Simulation summary

## solid Cr(C10H15N)(CO)3 (C10H15N has SMILES CC(c1ccccc1)N(C)C), molecular lattice, space group P212121, primitive-cell Z = 4
PBE0-D4//rev-vdW-DF2 results
remark: the same calculation in rev-vdW-DF2 missed its lab check on differences between like compounds
static sublimation energy (no vibrations): 105.7 kJ/mol
sublimation enthalpy at 298 K: 100.0 kJ/mol
D4 dispersion part of the static sublimation energy: 99.7 kJ/mol